Relaxed structures from a DFT study of CH3CHOH adsorbed on Rh(111) precovered with 2.5 Me-amd per nm²

They can include metastable forms and reference structures, such as a clean host or a free molecule. Learned potentials proposed many of the starting structures, and made any amorphous part.

A slab (C18H41N8ORh100), relaxed in rev-vdW-DF2 with the first 50 atoms held:
168
Lattice="13.4753 0 0 -6.7377 11.67 0 0 0 25" pbc="T T F"
Rh 0 1.556 6
Rh 2.695 1.556 6
Rh 5.39 1.556 6
Rh 8.085 1.556 6
Rh 10.78 1.556 6
Rh -1.347 3.89 6
Rh 1.348 3.89 6
Rh 4.043 3.89 6
Rh 6.738 3.89 6
Rh 9.433 3.89 6
Rh -2.695 6.224 6
Rh 0 6.224 6
Rh 2.695 6.224 6
Rh 5.39 6.224 6
Rh 8.085 6.224 6
Rh -4.043 8.558 6
Rh -1.347 8.558 6
Rh 1.348 8.558 6
Rh 4.043 8.558 6
Rh 6.738 8.558 6
Rh -5.39 10.892 6
Rh -2.695 10.892 6
Rh 0 10.892 6
Rh 2.695 10.892 6
Rh 5.39 10.892 6
Rh 1.348 0.778 8.2
Rh 4.043 0.778 8.2
Rh 6.738 0.778 8.2
Rh 9.433 0.778 8.2
Rh 12.128 0.778 8.2
Rh 0 3.112 8.2
Rh 2.695 3.112 8.2
Rh 5.39 3.112 8.2
Rh 8.085 3.112 8.2
Rh 10.78 3.112 8.2
Rh -1.347 5.446 8.2
Rh 1.348 5.446 8.2
Rh 4.043 5.446 8.2
Rh 6.738 5.446 8.2
Rh 9.433 5.446 8.2
Rh -2.695 7.78 8.2
Rh 0 7.78 8.2
Rh 2.695 7.78 8.2
Rh 5.39 7.78 8.2
Rh 8.085 7.78 8.2
Rh -4.043 10.114 8.2
Rh -1.347 10.114 8.2
Rh 1.348 10.114 8.2
Rh 4.043 10.114 8.2
Rh 6.738 10.114 8.2
Rh 2.698 4.669 10.341
Rh 10.778 4.666 10.338
Rh 5.392 9.338 10.34
Rh -1.342 11.667 10.337
Rh 8.101 0.001 10.395
Rh 10.778 0.004 10.37
Rh 1.358 2.329 10.371
Rh 4.031 2.327 10.377
Rh 6.744 2.328 10.352
Rh 9.438 2.319 10.396
Rh 12.121 2.324 10.377
Rh -0.002 4.683 10.372
Rh 5.404 4.671 10.402
Rh 8.082 4.668 10.382
Rh -1.347 7.002 10.375
Rh 1.339 7 10.376
Rh 4.062 6.994 10.377
Rh 6.745 7.002 10.373
Rh 9.419 6.995 10.374
Rh -2.683 9.324 10.37
Rh -0.008 9.333 10.374
Rh -5.385 9.351 10.375
Rh 2.69 9.351 10.38
Rh -6.725 11.663 10.367
Rh -4.041 11.668 10.373
Rh 5.367 1.53 12.494
Rh -0.009 1.574 12.499
Rh -1.355 3.898 12.504
Rh 1.342 3.899 12.503
Rh 4.019 3.896 12.51
Rh 6.704 3.853 12.542
Rh 9.461 3.898 12.498
Rh -2.707 6.215 12.504
Rh 2.702 6.225 12.507
Rh -4.041 8.557 12.503
Rh 1.372 8.569 12.507
Rh 4.053 8.563 12.505
Rh 6.738 8.578 12.505
Rh -2.679 10.882 12.496
Rh -0.003 10.898 12.511
Rh 5.407 10.879 12.494
Rh 10.784 1.55 12.644
Rh 8.09 6.226 12.637
Rh -1.335 8.556 12.647
Rh -5.387 10.904 12.646
Rh 2.704 10.905 12.644
Rh 2.681 1.56 12.656
Rh 8.036 1.6 12.688
Rh 0.003 6.239 12.654
Rh 5.4 6.236 12.66
N 10.894 1.286 14.68
N 2.574 1.417 14.697
C 7.699 2.136 14.674
O 7.028 3.433 14.729
N 7.956 6.183 14.707
N 5.624 6.287 14.709
N -0.103 6.396 14.698
N -1.255 8.426 14.693
N 2.92 10.981 14.683
N -5.335 11.068 14.69
H 3.359 3.352 14.797
H 7.691 4.17 14.763
H 0.698 4.468 14.811
H 10.028 5.921 14.828
H 3.555 6.027 14.821
H 6.851 9.423 14.796
H -2.511 10.096 14.788
H -1.823 3.223 14.858
H 1.528 9.433 14.866
H 5.822 1.109 15.023
H 8.706 2.248 15.107
C 10.427 0.205 15.313
C 2.035 0.379 15.345
C -0.632 7.439 15.347
H 7.275 0.164 15.419
C 11.644 2.283 15.436
C 6.786 6.352 15.355
C 2.354 9.877 15.448
C 6.838 1.17 15.456
C 3.13 2.517 15.48
C 0.491 5.318 15.483
C 4.398 6.242 15.498
C 9.204 6.295 15.461
C -1.879 9.495 15.466
C 7.514 10.002 15.463
H -0.773 1.987 15.585
H 3.094 9.072 15.623
H -4.03 7.343 15.721
H 1.451 5.613 15.946
H -5.216 9.296 15.877
H -1.138 10.181 15.918
H 4.076 2.246 15.985
H 4.178 7.208 15.992
H 2.414 2.89 16.236
H -0.19 4.958 16.277
H 4.432 5.446 16.265
H -2.534 9.102 16.267
H 6.893 10.391 16.29
H 11.185 2.499 16.418
H 9.193 5.688 16.386
H 1.945 10.205 16.422
H 6.746 1.492 16.513
C 4.038 11.65 16.771
C 2.143 0.316 16.855
C 6.796 6.567 16.854
C -0.518 7.5 16.857
H 11.73 0.455 17.025
H 4.126 10.579 16.987
H 3.055 0.813 17.205
H 0.421 7.049 17.199
H 5.907 7.115 17.182
H 7.679 7.136 17.167
H -0.548 8.534 17.219
H -4.572 10.949 17.209
H 1.286 0.816 17.339
H -1.345 6.951 17.34
H 10.004 0.395 17.442
H 6.81 5.602 17.39

A slab (C18H41N8ORh100), relaxed in rev-vdW-DF2 with the first 50 atoms held:
168
Lattice="13.4753 0 0 -6.7377 11.67 0 0 0 25" pbc="T T F"
Rh 0 1.556 6
Rh 2.695 1.556 6
Rh 5.39 1.556 6
Rh 8.085 1.556 6
Rh 10.78 1.556 6
Rh -1.347 3.89 6
Rh 1.348 3.89 6
Rh 4.043 3.89 6
Rh 6.738 3.89 6
Rh 9.433 3.89 6
Rh -2.695 6.224 6
Rh 0 6.224 6
Rh 2.695 6.224 6
Rh 5.39 6.224 6
Rh 8.085 6.224 6
Rh -4.043 8.558 6
Rh -1.347 8.558 6
Rh 1.348 8.558 6
Rh 4.043 8.558 6
Rh 6.738 8.558 6
Rh -5.39 10.892 6
Rh -2.695 10.892 6
Rh 0 10.892 6
Rh 2.695 10.892 6
Rh 5.39 10.892 6
Rh 1.348 0.778 8.2
Rh 4.043 0.778 8.2
Rh 6.738 0.778 8.2
Rh 9.433 0.778 8.2
Rh 12.128 0.778 8.2
Rh 0 3.112 8.2
Rh 2.695 3.112 8.2
Rh 5.39 3.112 8.2
Rh 8.085 3.112 8.2
Rh 10.78 3.112 8.2
Rh -1.347 5.446 8.2
Rh 1.348 5.446 8.2
Rh 4.043 5.446 8.2
Rh 6.738 5.446 8.2
Rh 9.433 5.446 8.2
Rh -2.695 7.78 8.2
Rh 0 7.78 8.2
Rh 2.695 7.78 8.2
Rh 5.39 7.78 8.2
Rh 8.085 7.78 8.2
Rh -4.043 10.114 8.2
Rh -1.347 10.114 8.2
Rh 1.348 10.114 8.2
Rh 4.043 10.114 8.2
Rh 6.738 10.114 8.2
Rh 1.349 2.335 10.339
Rh -0.001 9.338 10.341
Rh 8.082 0.003 10.374
Rh -1.353 2.341 10.373
Rh 4.048 2.345 10.363
Rh 6.749 2.332 10.373
Rh 9.418 2.332 10.374
Rh -2.681 4.656 10.372
Rh 0.004 4.668 10.37
Rh 2.71 4.661 10.367
Rh 5.394 4.668 10.379
Rh 8.084 4.679 10.361
Rh -1.338 6.993 10.376
Rh 1.342 6.99 10.38
Rh 4.054 6.998 10.376
Rh 6.731 6.985 10.412
Rh 9.425 6.997 10.362
Rh -5.396 9.344 10.375
Rh -2.694 9.347 10.369
Rh 5.397 9.329 10.353
Rh 2.693 9.351 10.375
Rh -6.726 11.663 10.372
Rh -4.041 11.668 10.372
Rh -1.361 11.667 10.371
Rh 4.033 11.664 10.38
Rh 0.011 1.557 12.5
Rh 2.691 1.573 12.498
Rh 5.391 1.556 12.494
Rh 10.802 1.566 12.506
Rh 1.362 3.88 12.499
Rh 6.753 3.897 12.505
Rh 9.433 3.898 12.504
Rh -2.707 6.24 12.508
Rh 2.679 6.243 12.507
Rh -4.035 8.542 12.49
Rh -1.344 8.561 12.509
Rh 1.338 8.563 12.505
Rh 4.037 8.574 12.503
Rh 6.739 8.554 12.527
Rh -0.019 10.88 12.501
Rh 5.393 10.893 12.511
Rh 8.087 1.565 12.641
Rh -1.334 3.891 12.64
Rh 4.038 3.885 12.629
Rh -0.008 6.223 12.646
Rh -2.701 10.884 12.643
Rh 5.363 6.217 12.679
Rh 8.117 6.231 12.72
Rh -5.38 10.89 12.65
Rh 2.686 10.917 12.655
N 8.131 1.462 14.685
H 3.083 2.087 14.711
N 4.071 3.937 14.669
N -1.143 3.971 14.674
N -0.053 6.032 14.684
N 4.952 6.097 14.706
N -5.186 10.919 14.691
N -2.853 10.879 14.688
N 2.516 11.09 14.695
H 11.063 2.314 14.821
H 6.885 3.142 14.768
C 8.307 6.362 14.804
H 0.593 8.012 14.838
H 5.342 8.145 14.835
H -4.656 8.252 14.779
H 3.168 9.12 14.814
H -0.775 11.108 14.782
H 6.225 11.221 14.816
H -2.993 6.293 14.971
H 9.68 4.705 15.093
H 7.423 5.812 15.166
C 8.733 0.466 15.343
C -0.483 4.938 15.321
C 4.497 5.008 15.341
O 8.143 7.706 15.251
C -4.019 10.832 15.342
C 3.536 2.806 15.418
C 11.802 2.85 15.443
C 9.585 5.769 15.361
C -1.61 10.829 15.45
C 7.481 2.517 15.456
C 0.566 7.101 15.459
C 5.151 7.301 15.513
C 3.062 9.991 15.478
C 7.058 10.924 15.476
H -0.886 2.12 15.713
H 1.614 6.864 15.734
H -1.395 9.815 15.837
H 6.827 9.922 15.883
H 4.065 10.22 15.888
H 4.323 2.258 15.971
H 8.204 3.183 15.962
H 2.742 3.112 16.124
H 4.255 7.533 16.116
H 6.787 2.106 16.212
H 6.025 7.23 16.181
H 2.395 9.697 16.309
H -1.609 11.546 16.292
H -6.375 11.652 16.307
H 11.286 3.182 16.362
H -0.005 7.338 16.375
H 9.595 5.87 16.467
C -0.22 4.786 16.805
C -4.036 10.665 16.847
C 8.831 0.521 16.854
C 4.446 5 16.855
H -0.085 3.731 17.07
H 0.685 5.328 17.103
H 9.76 0.057 17.204
H 8.81 1.554 17.217
H 4.584 3.987 17.25
H 3.471 5.368 17.22
H -4.863 10.012 17.151
H -3.107 10.22 17.214
H 5.223 5.643 17.284
H 1.254 11.653 17.328
H -1.06 5.178 17.404
H -4.17 11.637 17.354

A slab (C18H41N8ORh100), relaxed in rev-vdW-DF2 with the first 50 atoms held:
168
Lattice="13.4753 0 0 -6.7377 11.67 0 0 0 25" pbc="T T F"
Rh 0 1.556 6
Rh 2.695 1.556 6
Rh 5.39 1.556 6
Rh 8.085 1.556 6
Rh 10.78 1.556 6
Rh -1.347 3.89 6
Rh 1.348 3.89 6
Rh 4.043 3.89 6
Rh 6.738 3.89 6
Rh 9.433 3.89 6
Rh -2.695 6.224 6
Rh 0 6.224 6
Rh 2.695 6.224 6
Rh 5.39 6.224 6
Rh 8.085 6.224 6
Rh -4.043 8.558 6
Rh -1.347 8.558 6
Rh 1.348 8.558 6
Rh 4.043 8.558 6
Rh 6.738 8.558 6
Rh -5.39 10.892 6
Rh -2.695 10.892 6
Rh 0 10.892 6
Rh 2.695 10.892 6
Rh 5.39 10.892 6
Rh 1.348 0.778 8.2
Rh 4.043 0.778 8.2
Rh 6.738 0.778 8.2
Rh 9.433 0.778 8.2
Rh 12.128 0.778 8.2
Rh 0 3.112 8.2
Rh 2.695 3.112 8.2
Rh 5.39 3.112 8.2
Rh 8.085 3.112 8.2
Rh 10.78 3.112 8.2
Rh -1.347 5.446 8.2
Rh 1.348 5.446 8.2
Rh 4.043 5.446 8.2
Rh 6.738 5.446 8.2
Rh 9.433 5.446 8.2
Rh -2.695 7.78 8.2
Rh 0 7.78 8.2
Rh 2.695 7.78 8.2
Rh 5.39 7.78 8.2
Rh 8.085 7.78 8.2
Rh -4.043 10.114 8.2
Rh -1.347 10.114 8.2
Rh 1.348 10.114 8.2
Rh 4.043 10.114 8.2
Rh 6.738 10.114 8.2
Rh 10.777 0 10.339
Rh 0.001 4.672 10.34
Rh 8.075 0.004 10.388
Rh -1.338 2.327 10.371
Rh 1.333 2.329 10.367
Rh 4.045 2.33 10.354
Rh 6.723 2.312 10.396
Rh 9.42 2.335 10.358
Rh -2.697 4.681 10.365
Rh 2.7 4.683 10.377
Rh 5.411 4.656 10.376
Rh 8.082 4.671 10.378
Rh -4.043 7.009 10.376
Rh -1.366 7.003 10.382
Rh 1.362 6.995 10.369
Rh 4.05 7 10.373
Rh 6.758 6.995 10.375
Rh -5.394 9.349 10.374
Rh 0.007 9.337 10.366
Rh 2.705 9.334 10.37
Rh 5.378 9.325 10.375
Rh -2.697 9.362 10.383
Rh -4.056 11.66 10.377
Rh -1.343 11.666 10.365
Rh 6.734 11.667 10.374
Rh 10.781 1.545 12.504
Rh 2.674 1.601 12.469
Rh -1.338 3.893 12.5
Rh 1.341 3.902 12.508
Rh 4.044 3.896 12.505
Rh 9.476 3.879 12.481
Rh -0.005 6.222 12.508
Rh 5.399 6.219 12.498
Rh 1.327 8.549 12.494
Rh -4.044 8.573 12.51
Rh -1.354 8.554 12.517
Rh 6.731 8.558 12.502
Rh 2.702 10.919 12.504
Rh 5.367 10.887 12.503
Rh 5.376 1.507 12.604
Rh 6.716 3.865 12.568
Rh 8.091 6.229 12.643
Rh 4.034 8.562 12.644
Rh -5.404 10.9 12.637
Rh -2.688 10.904 12.598
Rh 0.026 10.864 12.604
Rh -0.002 1.556 12.652
Rh 8.122 1.615 12.688
Rh -2.7 6.222 12.66
Rh 2.697 6.232 12.656
N 4.755 0.514 14.454
H 2.979 1.678 14.551
N -0.134 10.794 14.637
N 0.062 1.371 14.698
C 7.941 2.223 14.672
O 7.206 3.483 14.738
N -2.907 6.211 14.714
N 8.235 6.176 14.721
N 2.84 6.387 14.698
N 3.943 8.443 14.689
H 1.399 9.376 14.75
N -5.549 10.998 14.687
H -1.077 3.121 14.805
H 7.854 4.241 14.769
H 1.646 4.68 14.827
H -0.853 5.852 14.849
H -4.749 9.069 14.751
H 4.592 10.429 14.791
H 6.154 6.013 14.86
H 7.25 1.482 15.096
H 9.881 3.11 15.096
C 3.789 1.312 15.218
C -1.077 11.499 15.226
C 0.628 0.348 15.347
C 3.468 7.376 15.343
C 9.413 6.339 15.361
C -4.956 9.904 15.444
C 0.802 10.007 15.43
H 9.763 1.375 15.456
C 9.21 2.327 15.494
C -0.538 2.442 15.487
C 2.303 5.279 15.479
C -1.665 6.245 15.482
C 6.991 6.421 15.454
C 4.5 9.552 15.456
H 4.265 2.211 15.649
H 6.796 7.5 15.59
H 3.099 4.603 15.848
H -1.383 7.278 15.764
H 5.515 9.33 15.84
H -3.988 10.182 15.907
H 3.301 0.731 16.016
H 0.222 3.046 16.02
H 1.51 10.654 15.983
H 0.283 9.339 16.141
H 12.207 2.062 16.225
H 7.845 9.521 16.232
H 1.699 5.627 16.339
H 3.854 9.844 16.304
H -1.718 5.62 16.392
H 6.972 5.917 16.437
H 8.974 2.566 16.552
C -1.174 11.566 16.731
C 9.424 6.655 16.843
C 3.642 7.278 16.845
C 0.62 0.364 16.862
H 5.432 0.934 17.067
H 3.836 6.24 17.145
H 8.53 7.215 17.137
H -3.174 7.258 17.106
H -2.041 10.991 17.099
H 13.1 0.086 17.249
H 0.845 1.37 17.242
H 4.479 7.891 17.194
H -0.276 11.166 17.21
H -5.387 11.342 17.289
H 2.735 7.611 17.377
H 9.458 5.734 17.45

A slab (C18H41N8ORh100), relaxed in rev-vdW-DF2 with the first 50 atoms held:
168
Lattice="13.4753 0 0 -6.7377 11.67 0 0 0 25" pbc="T T F"
Rh 0 1.556 6
Rh 2.695 1.556 6
Rh 5.39 1.556 6
Rh 8.085 1.556 6
Rh 10.78 1.556 6
Rh -1.347 3.89 6
Rh 1.348 3.89 6
Rh 4.043 3.89 6
Rh 6.738 3.89 6
Rh 9.433 3.89 6
Rh -2.695 6.224 6
Rh 0 6.224 6
Rh 2.695 6.224 6
Rh 5.39 6.224 6
Rh 8.085 6.224 6
Rh -4.043 8.558 6
Rh -1.347 8.558 6
Rh 1.348 8.558 6
Rh 4.043 8.558 6
Rh 6.738 8.558 6
Rh -5.39 10.892 6
Rh -2.695 10.892 6
Rh 0 10.892 6
Rh 2.695 10.892 6
Rh 5.39 10.892 6
Rh 1.348 0.778 8.2
Rh 4.043 0.778 8.2
Rh 6.738 0.778 8.2
Rh 9.433 0.778 8.2
Rh 12.128 0.778 8.2
Rh 0 3.112 8.2
Rh 2.695 3.112 8.2
Rh 5.39 3.112 8.2
Rh 8.085 3.112 8.2
Rh 10.78 3.112 8.2
Rh -1.347 5.446 8.2
Rh 1.348 5.446 8.2
Rh 4.043 5.446 8.2
Rh 6.738 5.446 8.2
Rh 9.433 5.446 8.2
Rh -2.695 7.78 8.2
Rh 0 7.78 8.2
Rh 2.695 7.78 8.2
Rh 5.39 7.78 8.2
Rh 8.085 7.78 8.2
Rh -4.043 10.114 8.2
Rh -1.347 10.114 8.2
Rh 1.348 10.114 8.2
Rh 4.043 10.114 8.2
Rh 6.738 10.114 8.2
Rh 2.698 4.668 10.342
Rh 0.003 9.343 10.345
Rh 6.737 11.668 10.34
Rh 8.099 0.004 10.394
Rh 10.776 0.002 10.37
Rh 1.361 2.324 10.375
Rh 4.033 2.328 10.379
Rh 6.74 2.322 10.357
Rh 9.441 2.319 10.396
Rh 12.115 2.334 10.378
Rh -2.692 4.681 10.364
Rh 0.001 4.681 10.376
Rh 5.406 4.673 10.405
Rh 8.088 4.658 10.35
Rh -4.026 6.994 10.37
Rh -1.345 7.005 10.377
Rh 1.336 7.002 10.372
Rh 4.056 6.995 10.372
Rh 6.742 6.998 10.376
Rh -2.697 9.348 10.371
Rh 5.403 9.328 10.367
Rh 8.074 9.323 10.373
Rh 2.701 9.352 10.38
Rh -4.043 11.665 10.369
Rh -1.357 11.663 10.37
Rh 0.007 1.546 12.503
Rh 5.386 1.566 12.497
Rh -1.341 3.87 12.505
Rh 1.351 3.885 12.507
Rh 4.025 3.898 12.512
Rh 6.728 3.895 12.549
Rh 9.456 3.904 12.497
Rh 2.686 6.227 12.502
Rh 8.106 6.218 12.499
Rh -4.044 8.554 12.499
Rh -1.342 8.583 12.504
Rh 1.339 8.569 12.506
Rh 4.019 8.566 12.502
Rh -5.411 10.882 12.502
Rh 0.002 10.898 12.509
Rh 5.409 10.884 12.494
Rh 10.789 1.546 12.643
Rh 6.729 8.552 12.644
Rh -2.697 10.891 12.634
Rh 2.695 10.909 12.644
Rh 2.697 1.546 12.66
Rh 8.035 1.606 12.691
Rh -2.679 6.224 12.654
Rh -0.005 6.222 12.651
Rh 5.377 6.241 12.652
H 8.105 4.039 14.578
N 2.789 1.341 14.7
N 10.877 1.304 14.678
C 7.711 2.096 14.689
N -2.512 6.233 14.702
N -0.179 6.247 14.697
N 5.437 6.418 14.689
N 6.627 8.426 14.687
N -2.809 10.975 14.678
N 2.934 10.979 14.683
H 1.983 3.262 14.83
H 11.589 3.263 14.841
O 7.307 3.493 14.798
H 4.107 4.811 14.794
H 1.889 6.537 14.8
H 8.896 6.521 14.821
H -1.511 9.334 14.764
H 7.411 10.363 14.796
H 1.578 9.402 14.866
H 5.66 1.458 14.98
H 8.709 1.99 15.139
H 6.889 0.218 15.347
C 10.423 0.216 15.313
C 3.299 0.28 15.339
C 6.086 7.391 15.339
C 6.663 1.292 15.417
C -1.343 6.18 15.351
C -2.178 9.902 15.438
C 2.399 9.857 15.446
C 11.537 2.347 15.455
C 2.22 2.419 15.5
C 4.755 5.39 15.473
C 9.732 6.236 15.482
C 1.055 6.276 15.474
C 7.25 9.495 15.459
H 3.157 9.065 15.61
H -0.898 2.078 15.723
H -2.916 9.183 15.841
H 5.464 4.677 15.929
H 9.5 5.239 15.91
H 1.294 5.295 15.927
H -5.235 9.199 15.857
H 1.275 2.123 15.995
H 2.925 2.783 16.27
H 4.11 5.828 16.257
H -3.713 6.967 16.311
H 1.025 7.039 16.275
H 6.614 9.833 16.297
H -1.557 10.286 16.269
H 10.982 2.591 16.38
H 1.986 10.173 16.421
H 6.62 1.588 16.486
C 10.763 0.015 16.776
C 3.167 0.202 16.846
C 6.208 7.312 16.848
C -1.335 6.039 16.859
H 11.711 0.504 17.029
H 4.122 10.617 17.009
H 2.211 0.625 17.178
H -2.228 5.515 17.216
H -0.456 5.478 17.197
H 6.244 6.269 17.182
H 7.117 7.813 17.199
H -3.519 10.837 17.2
H 3.971 0.771 17.343
H 5.348 7.791 17.346
H 9.982 0.431 17.435
H -1.306 7.027 17.352
